DFT results

## hexagonal MgZnAl (space group P6̄2m)
DFT-LDA results
density of states within about 0.2 eV of the Fermi level: 0.345 states/eV per atom

## Ga4N3As (space group P3m1), -1.5% uniaxial strain along [1-100]
r2SCAN+SOC results
density of states within about 0.2 eV of the Fermi level: 0.093 states/eV per atom
energy relative to the unstrained cell: 1.819 meV/atom
uniaxial stress, positive in tension: -2.795 GPa

## tetragonal SrTiPt (space group P4/nmm), on the lattice of SrHfPt
HSE06 hybrid DFT results
density of states within about 0.2 eV of the Fermi level: 0.804 states/eV per atom

## CrB-type niobium monoboride (space group Cmcm), +1.5% shear strain between [001] and [010]
optB86b-vdW results
density of states within about 0.2 eV of the Fermi level: 0.239 states/eV per atom
mean Fermi velocity: 5.929 10⁵ m/s
energy relative to the unstrained cell: 1.546 meV/atom
shear stress: 2.885 GPa

## rhombohedral Ta₄W (space group R3̄m), -1.5% uniaxial strain along [11-20]
AM05 results
density of states within about 0.2 eV of the Fermi level: 1.075 states/eV per atom

## MgCuAl (space group Imma), at 10 GPa
r2SCAN meta-GGA results
density of states within about 0.2 eV of the Fermi level: 0.191 states/eV per atom

## PtAl3 (space group R-3m)
SOGGA results
density of states within about 0.2 eV of the Fermi level: 0.296 states/eV per atom
mean Fermi velocity: 7.324 10⁵ m/s

## tetragonal Cu₄Si (space group I4/m), +0.75% uniaxial strain along [001]
HSE06 hybrid DFT results
density of states within about 0.2 eV of the Fermi level: 0.182 states/eV per atom
energy relative to the unstrained cell: 0.211 meV/atom
uniaxial stress, positive in tension: 0.908 GPa

## tetragonal Ti₃In (space group I4/mmm)
v2-sregTM results
density of states within about 0.2 eV of the Fermi level: 0.893 states/eV per atom
mean Fermi velocity: 2.461 10⁵ m/s

## tetragonal bismuth oxytelluride (Bi₂O₂Te) (space group I4/mmm), +1% uniaxial strain along [001]
WC results
density of states within about 0.2 eV of the Fermi level: 0.071 states/eV per atom

## Hf8Pd (space group I4/mmm)
r2SCAN meta-GGA results
density of states within about 0.2 eV of the Fermi level: 1.138 states/eV per atom

## orthorhombic IrRu (space group Pmmn)
r2SCAN+rVV10 results
density of states within about 0.2 eV of the Fermi level: 0.855 states/eV per atom
Drude plasma energy (mean over directions): 9.690 eV
resistivity times mean free path, ρλ (mean over directions): 4.169 10⁻¹⁶ Ω m²

## tetragonal ScRhCu₂ (space group P4/mmm)
TM results
density of states within about 0.2 eV of the Fermi level: 0.200 states/eV per atom

## orthorhombic Ru₅Pt₃ (space group Amm2)
r2SCAN meta-GGA results
density of states within about 0.2 eV of the Fermi level: 1.263 states/eV per atom

## Nb2Pt (space group I4/mcm), at 12 GPa
AM05 results
density of states within about 0.2 eV of the Fermi level: 0.933 states/eV per atom

## orthorhombic TiMo₂TaSi₄ (space group Pmm2), +3% uniaxial strain along [010]
DFT (PBEsol) results
density of states within about 0.2 eV of the Fermi level: 0.438 states/eV per atom
energy relative to the unstrained cell: 10.82 meV/atom
uniaxial stress, positive in tension: 8.077 GPa

## Pt5Pb (space group Cmmm), on the lattice of Pt5Ga
r2SCAN+rVV10 results
density of states within about 0.2 eV of the Fermi level: 0.801 states/eV per atom

## LuAl (space group Pm-3m), -0.8% uniaxial strain along [001]
DFT (PBEsol) results
density of states within about 0.2 eV of the Fermi level: 0.401 states/eV per atom
mean Fermi velocity: 6.361 10⁵ m/s
energy relative to the unstrained cell: 0.127 meV/atom
uniaxial stress, positive in tension: -0.274 GPa

## delta-Pd₂Al₃, at 1.5 GPa
TM results
density of states within about 0.2 eV of the Fermi level: 0.236 states/eV per atom

## Ba2AgAuSb2 (space group P-6m2)
r2SCAN+SOC results
density of states within about 0.2 eV of the Fermi level: 0.017 states/eV per atom

## trigonal Rh₂Ga₂Ge (space group P3̄m1)
AM05 results
density of states within about 0.2 eV of the Fermi level: 0.514 states/eV per atom

## A15 Nb₃Au, +1% biaxial strain in the (110) plane, other dimensions held
r2SCAN meta-GGA results
density of states within about 0.2 eV of the Fermi level: 1.438 states/eV per atom
energy relative to the unstrained cell: 4.719 meV/atom
mean in-plane stress, positive in tension: 4.038 GPa

## cubic MgAgCuIn (space group F4̄3m)
HISS+SOC results
density of states within about 0.2 eV of the Fermi level: 0.169 states/eV per atom
mean Fermi velocity: 16.32 10⁵ m/s

## hexagonal Ta₂Nb₃CN₄ (space group P6̄m2)
DFT-LDA results
density of states within about 0.2 eV of the Fermi level: 0.296 states/eV per atom

## tetragonal MgLa₂Y (space group P4mm)
HSE06 hybrid DFT results
density of states within about 0.2 eV of the Fermi level: 1.024 states/eV per atom
mean Fermi velocity: 2.980 10⁵ m/s

## tetragonal Ta₂Mo₅ (space group I4/mmm)
r2SCAN meta-GGA results
density of states within about 0.2 eV of the Fermi level: 0.520 states/eV per atom

## MnSi2 (space group P4/mmm)
r2SCAN+SOC results
density of states within about 0.2 eV of the Fermi level: 0.475 states/eV per atom
largest spin moment on one atom: 0.785 μB
largest orbital moment on one atom, in size: 0.004 μB

## orthorhombic H₂Cl₃ (space group Fdd2)
rVV10 results
density of states within about 0.2 eV of the Fermi level: 0.529 states/eV per atom

## Cd4SnTe5 (space group I4/mmm), on the lattice of Ca4SnTe5
r2SCAN meta-GGA results
density of states within about 0.2 eV of the Fermi level: 0.257 states/eV per atom

## α-titanium (space group P6₃/mmc), +0.5% uniaxial strain along [11-20]
AM05 results
density of states within about 0.2 eV of the Fermi level: 1.141 states/eV per atom
mean Fermi velocity: 2.669 10⁵ m/s
energy relative to the unstrained cell: 0.099 meV/atom
uniaxial stress, positive in tension: 0.675 GPa

## orthorhombic Ti₂TaAu (space group Ama2)
vdW-DF-cx results
remark: doubtful: the average over energy may be far from the value at the Fermi level itself, and can even change the other way
density of states within about 0.2 eV of the Fermi level: 0.709 states/eV per atom

## orthorhombic LaPdGa₂Si (space group Imm2)
HSE06 hybrid DFT results
density of states within about 0.2 eV of the Fermi level: 0.195 states/eV per atom